Computed values

MnBe4Al [F-43m] by r2SCAN meta-GGA -> mass per unit volume 3.41 g/cc, formation energy with respect to competing phases -39 meV per atom, DOS at the Fermi level 0.35 per eV per atom
CuCo2Se3 [No. 156] by r2SCAN+rVV10 -> mass per unit volume 6.79 g/cc, formation energy with respect to competing phases 91 meV per atom, E_coh 3.94 eV atom⁻¹, DOS at the Fermi level 0.44 per eV per atom
AlSi [No. 147] by r2SCAN meta-GGA -> mass per unit volume 2.48 g/cc, formation energy with respect to competing phases 79 meV per atom, E_coh 4.05 eV atom⁻¹, DOS at the Fermi level 0.23 per eV per atom
Ag3RhHfO5 [No. 7] by r2SCAN meta-GGA -> mass per unit volume 8.11 g/cc, formation energy with respect to competing phases 44 meV per atom, E_coh 4.90 eV atom⁻¹
BiTa2S7 [No. 11] by r2SCAN+rVV10 -> mass per unit volume 6.05 g/cc, formation energy with respect to competing phases 136 meV per atom, E_coh 4.81 eV atom⁻¹, DOS at the Fermi level 0.45 per eV per atom
YCuZnAs2 [No. 156] by r2SCAN meta-GGA -> mass per unit volume 6.27 g/cc, formation energy with respect to competing phases 7 meV per atom, E_coh 3.86 eV atom⁻¹
Rb5ZnGeBr3 [No. 11] by r2SCAN meta-GGA -> mass per unit volume 3.37 g/cc, formation energy with respect to competing phases 23 meV per atom, E_coh 2.55 eV atom⁻¹
Nb3AlC [No. 63] by r2SCAN meta-GGA -> mass per unit volume 7.01 g/cc, formation energy with respect to competing phases 5 meV per atom, E_coh 6.62 eV atom⁻¹, DOS at the Fermi level 0.41 per eV per atom
YMo2N3 [No. 65] by r2SCAN meta-GGA -> mass per unit volume 7.05 g/cc, E_coh 5.76 eV atom⁻¹, DOS at the Fermi level 0.476 per eV per atom
SrMo2O4 [No. 2] by r2SCAN meta-GGA -> mass per unit volume 6.31 g/cc, formation energy with respect to competing phases 51 meV per atom, E_coh 5.81 eV atom⁻¹
MnTiO4 [Pmn21] by r2SCAN meta-GGA -> mass per unit volume 4.71 g/cc, E_coh 5.87 eV atom⁻¹
CaPtGa2O5 [No. 11] by r2SCAN meta-GGA -> mass per unit volume 7.40 g/cc, formation energy with respect to competing phases 153 meV per atom, E_coh 4.96 eV atom⁻¹
SnSi [F-43m] by r2SCAN meta-GGA -> mass per unit volume 4.48 g/cc, E_coh 3.81 eV atom⁻¹
MoPt3P5 [No. 29] by r2SCAN+rVV10 -> mass per unit volume 9.77 g/cc, formation energy with respect to competing phases 140 meV per atom, E_coh 5.27 eV atom⁻¹, DOS at the Fermi level 0.29 per eV per atom
Y2Co2Se5 [No. 12] by r2SCAN+rVV10 -> mass per unit volume 5.02 g/cc, formation energy with respect to competing phases 82 meV per atom, E_coh 4.85 eV atom⁻¹
AgCd2InS4 [Pmn21] by r2SCAN+rVV10 -> mass per unit volume 4.84 g/cc, formation energy with respect to competing phases 4 meV per atom, E_coh 3.27 eV atom⁻¹